Crystal	Space group	System	Method	Remark	Result
3C-SiC	-	germanium on the carbon site (Ge_C), zero net charge	HSE06	-	onsite force constant Φ_ii of the germanium atom along any direction 27.5 eV/Å²
cubic BAs	-	germanium on the boron site (Ge_B), net charge +1 e	r2SCAN	-	onsite force constant Φ_ii of the germanium atom along any direction 19.7 eV/Å²
w-AlN	-	germanium on the aluminum site (Ge_Al), net charge +1 e	r2SCAN	-	on-site force constant of Ge along the softest direction 28.0 eV/Å²; intermediate principal on-site spring constant k_mid of germanium 30.1 eV/Å²; Ge self-force constant along the stiffest principal axis 30.1 eV/Å²
α-Al2O3	R-3c	Ge on Al's site, charge +1	r2SCAN	-	on-site force constant of Ge along the softest direction 29.5 eV/Å²; intermediate principal on-site spring constant k_mid of germanium 33.8 eV/Å²; Ge self-force constant along the stiffest principal axis 33.8 eV/Å²
zinc-blende InAs	F-43m	Ge on As's site, charge -1	r2SCAN	the host's gap nearly or wholly closes in this functional	onsite force constant Φ_ii of the germanium atom along any direction 10.3 eV/Å²
zinc-blende InP	F-43m	Ge on P's site, charge -1	PBEsol	-	onsite force constant Φ_ii of the germanium atom along any direction 10.7 eV/Å²
periclase (MgO)	-	germanium on the magnesium site (Ge_Mg), zero net charge	PBEsol	-	onsite force constant Φ_ii of the germanium atom along any direction 11.2 eV/Å²
alpha-BeO	-	germanium on the beryllium site (Ge_Be), net charge +2 e	HSE06	-	on-site force constant of Ge along the softest direction 39.7 eV/Å²; intermediate principal on-site spring constant k_mid of germanium 45.7 eV/Å²; Ge self-force constant along the stiffest principal axis 45.7 eV/Å²